DFT results

| Formula | Space group | Case | Theory | Remark | Result |
|---|---|---|---|---|---|
| ZrRuFeSn(110) surface | F-43m | 6.7-Å-thick slab | PBEsol | doubtful | net spin moment 0.21 μB/atom |
| Y2ScIrGa3Ge2 | Amm2 | - | PET-MAD-S 1.6 (machine-learned potential) | - | E_f -0.91 eV per atom |
| Cd5HgS2Se4 | P3 | - | LDA | - | computed widest DOS gap near the Fermi level E_F 0.301 eV; computed energy gap between occupied and unoccupied states 0.301 eV |
| BeZn2Se2Te | P3m1 | neutral tellurium vacancy, 24-atom simulation cell, with respect to the elemental phases | PET-OMat-S (machine-learned potential) | - | defect formation energy 3.53 eV |